Computed values

r2SCAN+rVV10 run on NbI2Cl3 (space group Pmmn) finished: density = 3.45 g/cm³, energy above competing phases = 58 meV/atom, cohesive energy = 3.37 eV/atom
r2SCAN+rVV10 run on Ge2Se3 (space group Cmc21) finished: density = 4.37 g/cm³, energy above competing phases = 156 meV/atom, cohesive energy = 3.37 eV/atom
PBEsol run on NaPtH3 (space group Pm-3m) finished: density = 7.92 g/cm³, states at Fermi level = 0.11 per eV per atom
r2SCAN+rVV10 run on CsLiCdSe2 (space group I-4m2) finished: density = 4.88 g/cm³, energy above competing phases = -44 meV/atom, cohesive energy = 3.08 eV/atom
r2SCAN run on NaLiIn5 (space group P4/mmm) finished: density = 5.90 g/cm³, energy above competing phases = 73 meV/atom, cohesive energy = 2.25 eV/atom, states at Fermi level = 0.37 per eV per atom
r2SCAN run on Sr2SiSeS3 (space group P21) finished: density = 3.46 g/cm³, energy above competing phases = 19 meV/atom, cohesive energy = 4.56 eV/atom
rev-vdW-DF2 run on Li2ZrBr6 (space group P-31m) finished: density = 4.05 g/cm³, energy above competing phases = -20 meV/atom
r2SCAN+rVV10 run on CaMgCd4Sb4 (space group P-3m1) finished: density = 6.07 g/cm³, energy above competing phases = 20 meV/atom, cohesive energy = 2.43 eV/atom, states at Fermi level = 0.07 per eV per atom
r2SCAN run on MoTeO6 (space group P-1) finished: density = 5.49 g/cm³, energy above competing phases = 22 meV/atom, cohesive energy = 4.60 eV/atom
r2SCAN+rVV10 run on Be(BF4)F (space group I212121) finished: density = 2.11 g/cm³, energy above competing phases = 29 meV/atom, cohesive energy = 5.29 eV/atom
r2SCAN run on Sr2(CO3)(SeO3) (space group P21/m) finished: density = 4.22 g/cm³, energy above competing phases = 22 meV/atom, cohesive energy = 5.31 eV/atom
r2SCAN run on K2LiVO4 (space group P21/m) finished: density = 2.84 g/cm³, cohesive energy = 4.86 eV/atom
r2SCAN run on ZrHg (space group P4/mmm) finished: density = 11.35 g/cm³, states at Fermi level = 0.61 per eV per atom
r2SCAN+D4 run on ZrTe4Se (space group Cmcm) finished: density = 5.71 g/cm³, energy above competing phases = 42 meV/atom
r2SCAN+rVV10 run on Cs2SnF4 (space group Cmcm) finished: density = 4.43 g/cm³, cohesive energy = 4.01 eV/atom
r2SCAN run on MgHgIn (space group Imm2) finished: density = 8.22 g/cm³, cohesive energy = 1.60 eV/atom, states at Fermi level = 0.38 per eV per atom
r2SCAN run on CoMnO4 (space group Cmmm) finished: density = 5.56 g/cm³, energy above competing phases = 28 meV/atom, cohesive energy = 4.75 eV/atom
r2SCAN run on TiGa2 (space group Cmcm) finished: density = 6.56 g/cm³, energy above competing phases = 88 meV/atom, cohesive energy = 3.85 eV/atom, states at Fermi level = 0.61 per eV per atom
r2SCAN run on Sn3BrF5 (space group P21/c) finished: density = 5.01 g/cm³, energy above competing phases = 7 meV/atom, cohesive energy = 3.87 eV/atom
r2SCAN run on ordered Mg0.5Cd0.5 (space group P4/mmm) finished: density = 5.40 g/cm³, cohesive energy = 1.48 eV/atom, states at Fermi level = 0.31 per eV per atom
r2SCAN run on PdIn (space group P6/mmm) finished: density = 9.04 g/cm³, energy above competing phases = 20 meV/atom, cohesive energy = 3.80 eV/atom, states at Fermi level = 0.40 per eV per atom
r2SCAN run on La3O4Br (space group P4/mmm) finished: density = 5.79 g/cm³, energy above competing phases = 33 meV/atom, cohesive energy = 6.58 eV/atom
r2SCAN run on chalcopyrite CdSnP2 (space group I-42d) finished: density = 4.77 g/cm³, energy above competing phases = -26 meV/atom, cohesive energy = 2.95 eV/atom; vs observed: density 4.853 g/cm³ (chalcopyrite, X-ray)
r2SCAN run on NbCrSi (space group P-62m) finished: density = 6.53 g/cm³, cohesive energy = 5.33 eV/atom, states at Fermi level = 0.48 per eV per atom; vs observed: density 6.6 g/cm³ (Fe2P type, direct density measurement)